{"formula": "WSSe", "sg": "Pmma", "case": "sheet, 1 layer", "xc": "GGA-PBEsol", "remark": "doubtful: it includes the strain energy of another functional's geometry", "energy of formation [eV per atom]": -0.75}
{"formula": "HfTiMo2W2O18", "sg": "I4mm", "xc": "r2SCAN meta-GGA", "energy of formation [eV per atom]": -2.08}
{"formula": "CoSn2", "sg": "I4/mcm", "xc": "r2SCAN+rVV10", "energy of formation [eV per atom]": 0.05}
{"formula": "BaY2Ag3", "sg": "P4/mmm", "xc": "PET-OMat-S (machine-learned potential)", "energy of formation [eV per atom]": -0.29}